Calculated properties

monoclinic Y2ZrN2S2 in P2/m
functional: r2SCAN+rVV10
theoretical min. direct gap: 1.15 eV

MgSiO3 in P21
functional: DFT-HSE06
theoretical min. direct gap: 6.32 eV
lab value: MgSiO3 (enstatite, Pbca): band gap 8.8 eV (300 K, normal-incidence specular reflectance)

monoclinic Bi2WO7 in C2
functional: r2SCAN+rVV10
theoretical min. direct gap: 1.59 eV

orthorhombic CaNiScO4 in P212121
functional: r2SCAN+U
theoretical min. direct gap: 0.72 eV

orthorhombic BaSb2Te4 in Pnma, no spin
functional: HSEsol
theoretical min. direct gap: 0.69 eV
density: 6.21 g/cm³

orthorhombic Cs3Li2InSn3 in Pnma
functional: DFT-HSE06
theoretical min. direct gap: 1.04 eV
theoretical band gap including spin-orbit coupling: 0.92 eV

Nb2SeO6 in P-1
functional: r2SCAN+rVV10
theoretical min. direct gap: 0.63 eV

tetragonal SrZrO3
functional: DFT-HSE06
theoretical min. direct gap: 5.29 eV